formula & space group & case & functional & calculated smallest direct gap [eV] \\
\hline
rhombohedral alite (Ca$_3$SiO$_5$) & - & - & HSE06@PBE & 4.847 \\
GeSb$_2$Se$_4$ & - & sheet & r²SCAN & 0.516 \\
berlinite (AlPO$_4$) & - & - & HSE06@PBE & 7.702 \\
RbNaS & P4/nmm & - & GW (G0W0 from PBE) & 4.130 \\